Calculated properties

Within HSE06+D3, PdPtBr4 (#13) is found to have a computed band gap of 1.53 eV. SrY2Te4 (#10) was studied in DD-r2SCANH with spin-orbit coupling, where its computed band gap equals 1.43 eV. Lu2ZnHfO6 (P21) was studied in r2SCANh, where its computed band gap equals 5.03 eV. Nb4MoFeB2 (#140) was studied in r²SCAN, where its computed band gap equals 0.00 eV.